Calculated properties

- N dangling bond (backed by two Si) with S in place of the N near the interface of Si4O5N2 on Si(001), 3.7 Å into the amorphous Si4O5N2 from interface 2: HISS (remark: one site in one model; shallow levels aren't counted) stable charge across the gap of Si 0.00 e
- an O vacancy near the interface of HfO2 on Si(001), 0.3 Å into the amorphous HfO2 from interface 1, the upper (001) face of Si against HfO2, at a site bonded to 1 Hf + 2 Si: HSE06 (remark: one site in one model; shallow levels aren't counted; the defect moves or rebonds away from this site; a nearby site is lower) stable charge across the gap of Si 0.00 e